| Compound | Space group | Method | Photon energy hν at the 10 per micron onset of direct absorption [eV] | Absorption coefficient at 589 nm from direct transitions [per μm] | Ideal solar cell efficiency for a 0.5 μm thick absorber with direct absorption only [%] |
|---|---|---|---|---|---|
| CsBC3ClF9 | P213 | r²SCAN shifted to the HSE06 gap | 9.63 | 0.00 | 0.0 |